First-principles data

compound; case; method; remark; core-level C 1s binding-energy shift (relative to C bonded to N and 3 C in gaseous Mo(NtBu)2(NMe2)2) [eV]
SiO₂(101) (α-cristobalite, single SiOH: 4.9 nm⁻²); "C atom (in C10H23MoN3; bonded to N and 3 C; one of 2 alike) of the adsorbed product of the step O-Mo(NtBu)2(NMe2)* + O → O-Mo(NtBu)2(NMeCH2)* + OH (earlier: Mo(NtBu)2(NMe2)2 binds at O-H and loses NMe2 as HNMe2), coverage 0.61 per nm²"; HSE06 ΔSCF on r²SCAN+rVV10 geometries; "not checked against measurements; the product may have lower forms"; 0.13